Simulation summary

transition-state theory on optB88-vdW//r²SCAN+rVV10 (no better than guessing on published processes) predicts that the initial uptake of MoCl5 with no inhibitor on bare Mo(110) versus amorphous SiO2 with 4.1 F per nm² (partial pressure of the precursor: 10 Pa) (remark: r2SCAN+rVV10 missed its lab check on sticking probabilities; first steps on ideal surfaces, not a film's selectivity; one patch of a glass that a learned potential made; the limits are for a further step that takes 1 s or no time; the slab has a lower form; this approach missed its lab check on selectivity; uptake on Mo(110) may be too high) has a lower limit of log10 of the uptake rate on Mo(110) over that on fluorinated SiO2 (250 °C) of 9.8, a lower limit of log10 of the uptake rate on Mo(110) over that on fluorinated SiO2 (400 °C) of 8.8, a lower limit of log10 of the uptake rate on Mo(110) over that on fluorinated SiO2 (550 °C) of 8.0, a upper limit of log10 of the uptake rate on Mo(110) over that on fluorinated SiO2 (250 °C) of 13.0, a upper limit of log10 of the uptake rate on Mo(110) over that on fluorinated SiO2 (400 °C) of 14.1 and a upper limit of log10 of the uptake rate on Mo(110) over that on fluorinated SiO2 (550 °C) of 14.9.